Simulation summary

Crystal & System & Theory & Remark & Shortest bond from adsorbate Cl to surface Ti [Å] & Largest change in Mo-Cl bond length on adsorption [Å] \\
\hline
MoCl$_{5}$ adsorbed on bare rutile-phase TiO$_{2}$(110) & molecular adsorption, coverage 0.87 nm⁻² & r2SCAN+rVV10 & at best metastable, as a reacted form is lower in r2SCAN+rVV10 & 2.77 & -0.050 \\